Formula	Symmetry	System	Theory	Result
AlAsSe	P21/m	-	RPA@r2SCAN	formation energy -0.68 eV per atom
B1 plutonium antimonide	-	+0.75% biaxial strain in the (001) plane	SevenNet-0 (machine-learned potential)	energy relative to the unstrained cell 1.410 meV/atom; mean in-plane stress, positive in tension 0.968 GPa